Simulation summary

- SnSiC2 (space group P-4m2): DFT (LDA) energy of mixing from SiC and SnC in the F-43m structure 92.58 meV/atom
- AuIn2, (110) film, about 9 Å thick, with Pt for the outermost Au: DFT (PBE) calculated band gap 0.00 eV
- Ru5Pt3 (space group Pmm2), neutral V_{Ru} (site 1 of 5), Pt-rich environment, 32 atoms per supercell: DFT (r2SCAN) (remark: doubtful: it includes the strain energy of another functional's geometry) formation energy 1.91 eV
- ordered Hf2TiSi0.5Ge0.5O8 (space group Pmmm): AM05 volume 11.0 Å³ per atom
- ordered Al0.5Ga0.5Se, freestanding sheet: PBE0@PBE (remark: doubtful) electron affinity 3.07 eV
- ordered Si0.5Ge0.4375Sn0.0625 (space group Cm), neutral Sn_{Si} (site 5 of 8), supercell of 48 atoms: DFT (PBE) mean outward shift of the defect site's first shell of neighbours 0.178 Å, largest shift of a host atom 0.182 Å
- delta-MoN (space group P63mc), neutral N_{i}, Mo-rich environment, 32 atoms per supercell: PET-MAD-S 1.6 (machine-learned potential) formation energy 7.90 eV
- Sc2AlN3 (space group Immm): DFT (PBEsol) volume 10.3 Å³ per atom
- rock-salt PbTe (space group Fm-3m), (001) surface, 19.3 Å film: DFT (r2SCAN) ionization potential 4.78 eV [measured: PbTe (Fm-3m): ionisation energy = 5 eV (photoemission threshold)]
- alpha-Ti (space group P63/mmc): SCAN density of states within about 0.2 eV of the Fermi level 0.930 states/eV per atom, mean Fermi velocity 3.109 10⁵ m/s
- ordered Hf0.6Zr0.4N(100) surface (space group C2/m), 18.6 Å thick: DFT (PBE) mean distance to the nearest neighbour 2.200 Å, distance between the film's outermost nuclei 17.25 Å, shortest distance between two atoms 2.034 Å
- Ga2Al2N2AsP (space group P2), neutral Ga_{P}, supercell of 32 atoms: DFT (r2SCAN) mean outward shift of the defect site's first shell of neighbours 0.133 Å, largest shift of a host atom 0.391 Å
- ordered Cd0.2Zn0.8Se (space group R3m): SCAN (remark: doubtful: it includes the strain energy of another functional's geometry) formation energy -0.74 eV per atom
- AgSbTe2 (space group P4/mmm): DFT (PBEsol) density of states within about 0.4 eV of the Fermi level 0.419 states/eV per atom
- NaLaHfZrO6 (space group I-4): MACE-MPA-0+D3(BJ) (machine-learned potential) volume 13.5 Å³ per atom
- HfZr2N3 (space group I4/mmm): DFT (PBE) formation energy -1.76 eV per atom
- IrCuAl4 (space group I422): PET-MAD-S 1.6 (machine-learned potential) volume 15.1 Å³ per atom
- Nb4CrN5(110) surface (space group I4/mmm), 8.6 Å thick: HSE03 (remark: not the ground state; doubtful: this k-mesh is coarse for a metal) work function 3.01 eV
- orthorhombic NiGe(001) surface (space group Pnma), 8.6 Å thick: DFT (PBEsol) mean distance to the nearest neighbour 2.332 Å, distance between the film's outermost nuclei 7.483 Å, shortest distance between two atoms 2.321 Å
- HP3-SiS2(110) surface, 12.0 Å thick: DFT (PBEsol) (remark: doubtful: it includes the strain energy of another functional's geometry) surface energy 0.75 J/m²
- CoNi2, (0001) film, about 12 Å thick ({111} on the underlying cubic axes), with Pt for the outermost Ni: DFT (PBEsol) mean distance to the nearest neighbour 2.432 Å, height between the outermost atoms 10.44 Å, distance from a replaced site to the nearest atom of the rest of the film 2.648 Å
- ZrN (space group P63/mmc), Bi substituting for Zr, 1 in 18: optB88-vdW (remark: doubtful: it includes the strain energy of another functional's geometry) substitution energy 7.42 eV
- Ga2ScAlP4 (space group I212121): PET-MAD-S 1.6 (machine-learned potential) formation energy -0.69 eV per atom
- rutile SnO2(100) surface, 7.2 Å thick: HSE06@PBE calculated smallest direct gap 3.375 eV [measured: bulk SnO2 (P42/mnm): band gap = 3.6 eV (0 K)]
- ZnSnO3(100) surface (space group C2/m), 19.0 Å thick: PBE+D3(BJ) (remark: doubtful: it includes the strain energy of another functional's geometry) surface energy 0.87 J/m²
- Pt2Al3(0001) surface (space group P-3m1), 10.5 Å thick: optB86b-vdW density of states within about 0.2 eV of the Fermi level 0.184 states/eV per atom
- CoWP(001) surface (space group Pnma), 13.4 Å thick: r²SCAN+rVV10 work function 4.39 eV
- RuO2(110) surface (space group Pa-3), 6.8 Å thick: DFT (PBEsol) density of states within about 0.2 eV of the Fermi level 0.600 states/eV per atom
- VMnP (space group P4/nmm): DFT (PBE) density of states within about 0.2 eV of the Fermi level 0.768 states/eV per atom, spin polarisation near the Fermi level -28.43 %, largest spin moment on one atom 1.540 μB
- Cs3TeH (space group Pm-3m): PBE+D3(BJ) highest zone-centre vibration of the computed cell 759.3 cm⁻¹
- MgGeSSe (space group R3m), neutral V_{Se}, supercell of 28 atoms: DFT (PBEsol) calculated widest gap near the Fermi level 0.800 eV, calculated gap between filled and empty levels 0.800 eV
- rock-salt NbC(001) surface, 9.0 Å thick: DFT (PBE) mean distance to the nearest neighbour 2.142 Å, distance between the film's outermost nuclei 6.779 Å, shortest distance between two atoms 2.049 Å